Simulation summary

[r2SCAN+rVV10] As2CaIn2 (R-3m), calculated at 300 K: cubic anharmonic force as a percentage of the harmonic force at classical thermal displacements = 21, percentage of the inverse lifetime of heat-carrying phonons due to four-phonon collisions = 7, Wigner coherence term as a percentage of total κL = 2